HSE06-D3//r²SCAN+rVV10 run on atomic S adsorbed on α-cristobalite SiO2(101) with 2.4 OSiMe3 and 2.4 OH per nm², surface coverage 0.61 /nm² (remark: not checked against measurements; distant slab atoms move, so it may depend on the cell's size; one of several forms of this termination; at best metastable, as a reacted form is lower in r2SCAN+rVV10) finished: adsorption energy, negative when adsorption is favourable = -0.72 eV
PBEsol ΔSCF on HSE06 geometries run on SiO2/4H-SiC structure with polar interfaces, C atom (bonded to 1 C at 1.47 Å and 3 Si at 1.83 to 1.92 Å; bonded to the added C; 3.4 Å into the 4H-SiC from the interface at the C face (000-1) of 4H-SiC) at interstitial C (charge -1; spin moment 1 μB; 2.2 Å into the 4H-SiC from the interface at the C face (000-1) of 4H-SiC) in a stack (remark: atoms' shifts narrowly missed their lab check; one small model of the interface; the mean of any spin-split line) finished: C 1s XPS peak shift toward higher binding energy relative to the mean line inside defect-free 4H-SiC = -0.31 eV
r²SCAN with half a core hole run on non-crystalline In–Ga–Zn oxide with [In]:[Ga]:[Zn] = 5:1:6, O atom (neighbours In at 2.14 Å (which has 6 O), In at 2.20 Å (5 O), In at 2.21 Å (6 O)), sample 2, generated by quenching, no defect introduced, smeared by 1 eV, energy axis anchored to the peak position measured for ZnO (remark: not checked against measurements; a learned potential made the glass) finished: O K-edge XAS peak cross-section (1st of 2 peaks) = 1.12 Mb, cross section at the 2nd of 2 maxima in the O K-edge NEXAFS = 1.13 Mb
HSE06 on r²SCAN geometries run on a-InGaZnO4 cooled at a rate of 270 × 10¹² K/s, O atom (bonded to 1 Ga and 3 Zn; 3.23 Å from the defect) at an O vacancy (charge 0; the missing O was bonded to 2 In and 2 Zn; nearest metals In at 1.4 Å, Zn at 2.0 Å, Zn at 2.0 Å, Zn at 3.3 Å and Ga at 3.3 Å) (remark: such values missed their lab check; a learned potential made the glass; the structure isn't a minimum in HSE06; includes a lasting rearrangement of the glass) finished: oxygen-17 quadrupolar coupling C_Q = -3.49 MHz
ωB97M-V/SMD//B3LYP-D4 run on first transition state in the aqueous cleavage of the Si-C bond of Si(OSiH3)3-CH3 (a cluster model of a low-k organosilicate) by water (helped by NH3), 3 further explicit waters, etchant at 1 mol/L, associative path; at this point: Si-O forms and H transfer finished: Wiberg bond index (WBI) for the Si-C bond to the departing group = 0.80, IAO-derived charge of the silicon center = 1.76 e, IAO charge on the leaving C = -0.90 e, forming-bond Si–O Wiberg index = 0.39
hybrid DFT (HSE06) run on β-Ga2O3 in #12, Te_O, O sublattice position coordinated by 3 Ga atoms, mean separation 1.91 Å, total spin magnetization 1 μB (charge state +1), 0 μB (charge state 0) (remark: one charge is never the lowest (negative U)) finished: transition level ε(+/0) measured from the VBM = 2.09 eV, transition level ε(+/0) measured down from the CBM = 2.12 eV
HSE06-D3(BJ)//r²SCAN+rVV10 run on LaCl3 in its bulk form in P63/m, etch reaction LaCl3(s) + TMEDA(g) → LaCl3(TMEDA)(g) (TMEDA = tetramethylethylenediamine) (remark: only r2SCAN+rVV10 has a lab check's verdict) finished: energy change of the overall reaction per etched atom = 1.43 eV
hybrid DFT (HSE06) run on monoclinic ZrO2, Te_O, O sublattice position coordinated by 4 Zr atoms, mean separation 2.21 Å, total spin magnetization 0 μB (charge state +4), 1 μB (charge state +3) (remark: it has rearranged away from the named sites; one charge is never the lowest (negative U); an unsure charge correction) finished: transition level ε(4+/3+) measured from the VBM = 3.07 eV, transition level ε(4+/3+) measured down from the CBM = 2.22 eV
RPBE run on silver at the Σ5 [001](210) symmetrical tilt grain boundary in fcc iridium, 1.21 solute atoms/nm² (remark: the same calculation in r2SCAN missed its lab check) finished: segregation energy at the most favorable segregation site, referenced to the lowest-energy bulk Ir site (negative means segregation is favorable) = -1.02 eV
LC-ωPBE-D3(BJ)/SMD//B3LYP-D4 run on the aqueous cleavage of the Si-O bond of Si(OSiH3)(OH)F-OSiH3 (a cluster model of SiO2) by HF2⁻, 3 further explicit waters, etchant at 1 mol/L, associative path (remark: this method missed its lab check; the change with temperature is unreliable) finished: base-10 logarithm of the per-bond Eyring rate in s⁻¹ at 80 °C and an etchant concentration of 1 mol L⁻¹ = 3.5
RPBE ΔSCF on r²SCAN+rVV10 geometries run on bare Ru(0001) slab, C atom (bonded to 3 H and C) of intact adsorbed Si(nPr)Cl3, at a coverage of 0.99/nm² (remark: not checked against measurements; at best metastable, as a reacted form is lower) finished: core-level C 1s binding-energy shift (relative to C bonded to 3 H and C in gaseous Si(nPr)Cl3, after adding the adsorbate-free surface's work function) = -1.32 eV
LAK on r²SCAN geometries run on non-crystalline In–Ga–Zn oxide with [In]:[Ga]:[Zn] = 4:1:1, O atom (bonded to 3 In; 3.75 Å from the defect) at an O vacancy (charge +2; the missing O was bonded to 2 In and 2 Zn; nearest metals In at 2.0 Å, Zn at 2.4 Å, In at 2.7 Å, Zn at 2.8 Å and In at 3.4 Å) (remark: such values missed their lab check; a learned potential made the glass; includes a lasting rearrangement of the glass; the sign means little, as η is near 1) finished: oxygen-17 quadrupolar coupling C_Q = 3.28 MHz
HSE06 (partly with r²SCAN force constants) + T-matrix and Boltzmann transport run on MgO in Fm-3m, interstitial Fe, charge +2, 4 unpaired electrons, no free-carrier scattering, 1e20 defects/cm³ (remark: the same calculation in r2SCAN missed its lab check on dopants that give free carriers; the defect's scattering is probably a little low; leaves out scattering by the defect's spin or reorientation) finished: 200 K lattice thermal conductivity = 40.0 W/(m·K), 400 K lattice thermal conductivity = 25.6 W/(m·K), 600 K lattice thermal conductivity = 18.2 W/(m·K)
CCSD(T)//PBE0-D3(BJ) run on gas-phase reaction MoCl5(py) → MoCl5 + pyridine, py: pyridine finished: bond dissociation enthalpy at 298 K = 113.2 kJ mol⁻¹
harmonic transition-state theory on RPBE//rev-vdW-DF2 run on surface reaction BBB_ads → B2_ads + B_ads on single-crystal Rh(211) (remark: the saddle has no imaginary mode on a rigid slab) finished: base-10 logarithm of the per-site reverse rate constant in s⁻¹ at 300 °C and unit coverages = 8.5
r²SCAN+rVV10 on rescaled rev-vdW-DF2 geometries run on substitutional Ti at the Pt site 4.0 Å below the Si-terminated PtSi(011) surface, b < a < c setting (remark: the same calculation in rev-vdW-DF2 missed its lab check on pure metals) finished: substitution energy of Ti for Pt relative to bulk Ti and bulk Pt = 0.32 eV
r²SCAN+rVV10 run on hydroxylated α-Al2O3(0001), with 15.3 bridging OH per nm², N atom (in C4H12N2Zr; bonded to 2 C and Zr; accepting an H bond from O; one of 2 alike) of the adsorbed product of the step O-H* + O-Zr(NMe2)3* → (O)2Zr(NMe2)2* + HNMe2 (earlier: Zr(NMe2)4 binds at O-H and loses NMe2 as HNMe2), coverage 0.73 per nm² (remark: the product may have lower forms) finished: min. N-C bond distance = 1.44 Å, maximum bond distance r_max(N–C) = 1.45 Å, interatomic distance between bonded N and Zr atoms = 2.13 Å, hydrogen-bond distance to the H of the donor O–H group = 1.82 Å, height along the surface normal, measured from the adsorbate-free slab's topmost heavy atom = 2.5 Å
r²SCAN + T-matrix run on cubic BN, Ru_B, net charge +1 e (remark: not checked against measurements; the defect's scattering is probably a little low; a weak resonance can come from the cell's size) finished: resonant frequency of phonon–defect scattering = 5.2 THz
r²SCAN+rVV10 on rev-vdW-DF2 geometries run on adsorbate-free Cu(111) surface, ordered monolayer of the phosphonic acid C12H11O3P (R-PO(OH)2 → RPO3H* + ½ H2, R = biphenyl-4-yl), 4.55 molecules per square nanometre, with 2 in the computational cell (remark: not checked against measurements) finished: ΔE_rxn per molecule (vs uncoated surface + gas, negative if favourable) = -2.21 eV, work function Φ of the uncoated substrate = 4.96 eV
DFT (r2SCAN) run on amorphous In-Ga mixed oxide with a molar In-to-Ga ratio of 1:5, 10 O atoms (those within 4 Å of the defect) at an O vacancy (charge 0; the missing O was bonded to 3 Ga; nearest metals Ga at 1.5 Å, Ga at 1.6 Å, Ga at 2.3 Å, In at 3.1 Å and Ga at 3.4 Å) (remark: not checked against measurements; a learned potential made the glass) finished: average O 1s XPS binding-energy shift (initial-state approximation, referenced to the same atoms without the defect) = 0.11 eV
HSE06 ΔSCF on r²SCAN+rVV10 geometries run on Si(100)-(2×1), with one H on each dimer atom, O atom (in O2S; bonded to S, and to Si of the surface) of reacted SO2 (inserted into a surface Si-Si bond), coverage 0.85 per nm² (remark: its lab check passed, but had no case like this; other products may be lower) finished: binding energy Eb of the oxygen 1s level with respect to the vacuum level of the surface without adsorbates (calibrated to one measured line) = 536.22 eV
ωB97M-V/C-PCM//B3LYP-D4 with no outer waters run on the aqueous equilibrium [Ga(H2O)6]³⁺ + C6H5O7³⁻ ⇌ [Ga(C6H5O7)(H2O)3] + 3 H2O, ligand, in any protonation state: citrate (remark: the same calculation in ωB97M-V/SMD missed its lab check) finished: common logarithm of the equilibrium binding constant at 25 °C = 55.0
r²SCAN+rVV10 run on wurtzite-type ZnO with calcium substituted on 25% of the cation sites, no applied stress, one SQS realization with cell contents Zn36Ca12O48 (remark: not checked against measurements) finished: vL along c at constant D = 5.95 km s⁻¹
ωB97M(2)//PBE0-D3(BJ) run on gas-phase reaction Al(thd)3 → Al(thd)2 + thd, thd: 2,2,6,6-tetramethyl-3,5-heptanedionato (remark: not checked against measurements; the program warned about an electronic state) finished: bond dissociation enthalpy at 298 K = 499.1 kJ mol⁻¹
PBE0-D3(BJ)/SMD//B3LYP-D4 with no outer waters and a literature proton hydration energy run on the aqueous half-reaction [VOF4(H2O)]⁻ + e⁻ ⇌ [VOF4]²⁻ + H2O (remark: the same calculation in ωB97M-V/SMD missed its lab check; the method's mean absolute error on like measurements is 0.38 V) finished: E⁰ vs. standard hydrogen electrode = 0.53 V
optB88-vdW//rev-vdW-DF2 run on dissociation of adsorbed OH into adsorbed H and O on Co(0001) (remark: the same calculation in rev-vdW-DF2 missed its lab check) finished: transition-state energy relative to the adsorbed reactant = 1.06 eV
RPBE-D3//r²SCAN+rVV10 run on atomic N adsorbed on chlorinated rutile TiO2(110), with 2.6 terminal Cl and 2.6 bridging Cl per nm², surface coverage 0.87 /nm² (remark: not checked against measurements; depends on the slab's thickness; at best metastable, as a reacted form is lower in r2SCAN+rVV10; a bond of the surface opens) finished: adsorption energy, negative when adsorption is favourable = -1.63 eV, adsorption energy per half N2 molecule consumed, free N2 as reference = 3.43 eV
DFT (LDA) run on 5-layer stack of WS2 in AbA BcB CaC BcB AbA stacking, atomic planes listed from the bottom, A/B/C for anions and a/b/c for cations (remark: not checked against measurements) finished: lattice parameter fixed to that of the isolated monolayer = 3.131 Å, electrostatic potential step Δφ across the slab (vacuum above minus below) = 0.0 mV, 2D polarization Pz (+z upward, normal to the layers) = 0.000 pC/m
PBEsol ΔSCF on r²SCAN+rVV10 geometries run on bare RuAl(110), C atom (bonded to H and 2 C, and to Ru of the surface; one of 4 alike) of intact adsorbed CpH, coverage 1.00 per nm² (remark: its lab check passed, but had no case like this) finished: C 1s binding energy (referenced to the Fermi level, calibrated to one measured line) = 283.86 eV
RPBE on rescaled r²SCAN geometries run on Al3Sc in #221, O bound to the Sc vacancy (remark: not checked against measurements) finished: log10 of the vacancy concentration per host atom required to trap 50% of the O at 100 °C = -4.2, log10 of the vacancy concentration per host atom required to trap 50% of the O at 400 °C = -2.7, log10 of the vacancy concentration per host atom required to trap 50% of the O at 800 °C = -1.9
PBEsol on HSE06 geometries run on 4H-SiC, Mg_Si, 4H polytype, charge -1, spin 1/2, on the quasi-cubic site of Si, about Cs symmetry, nucleus: C with 3 Si at 1.85 to 1.86 Å and 1 Mg at 2.18 Å, with the most spin (remark: a mean over unlike nuclei or directions) finished: carbon-13 contact hyperfine coupling = 25.3 MHz, ¹³C anisotropic hyperfine parameter b (A∥ = a + 2b) = 33.8 MHz, spin-up minus spin-down electron count in the atom's Voronoi cell = 0.363 electrons
DFT (r2SCAN) run on amorphous In-Zn mixed oxide with a molar In-to-Zn ratio of 5:1, O atom (bonded to 3 In; 3.88 Å from the defect) at interstitial H (charge -1; as H on metal; nearest metals In at 1.9 Å, In at 1.9 Å, Zn at 2.8 Å, Zn at 2.9 Å and In at 3.1 Å) (remark: not checked against measurements; a learned potential made the glass; usually not the lowest form at this charge; includes a lasting rearrangement of the glass; without the cell's charged background, about 0.2 eV higher per unit of positive charge; with the core hole its sign may differ) finished: ΔEB(O 1s, initial state) with respect to the pristine-film O average = -0.38 eV, initial-state ΔBE(O 1s) vs. the same atom without the defect = -0.03 eV